MACE-MPA-0+D3(BJ) (machine-learned potential) predicts that HfSnPt2Se8 (space group P2/m) (+2.4% uniaxial strain along [100]) (remark: without LO-TO splitting) has a highest zone-center phonon of 219 cm⁻¹.
PET-OMat-S (machine-learned potential) predicts that MgHgTe2 (space group Pmn2_1) (under 1 GPa) (remark: without LO-TO splitting) has a highest zone-center phonon of 261 cm⁻¹.
rVV10 gives Ge3S5Se (space group Cm) (remark: without LO-TO splitting) a highest zone-center phonon of 350 cm⁻¹.
PET-OMat-S (machine-learned potential) predicts that hexagonal MnCoGe (space group P6_3/mmc) (remark: without LO-TO splitting) has a highest zone-center phonon of 286 cm⁻¹.
SevenNet-0 (machine-learned potential) gives AlBiO3 (space group C2/m) (-1% (001) biaxial strain) (remark: without LO-TO splitting) a highest zone-center phonon of 607 cm⁻¹.
PBEsol gives Cd2Sn2As2BiSb (space group C2) (remark: without LO-TO splitting) a highest zone-center phonon of 200 cm⁻¹.
r²SCAN predicts that Cu2ZrS3 (space group C2/m) (remark: without LO-TO splitting) has a highest zone-center phonon of 362 cm⁻¹.
MACE-MPA-0 (machine-learned potential) predicts that Sn5Ge2Si3 (space group Imm2) (remark: without LO-TO splitting) has a highest zone-center phonon of 353 cm⁻¹.
r²SCAN predicts that Ag3AsO4 (space group R3c) (remark: without LO-TO splitting) has a highest zone-center phonon of 785 cm⁻¹.
HSE06 predicts that Nb (space group Fddd) (under 9 GPa) (remark: without LO-TO splitting) has a highest zone-center phonon of 249 cm⁻¹.
LDA predicts that SnGeO2 (space group P4mm) (remark: without LO-TO splitting) has a highest zone-center phonon of 490 cm⁻¹.
r²SCAN predicts that Au2In (space group Fd-3m) (remark: without LO-TO splitting) has a highest zone-center phonon of 203 cm⁻¹.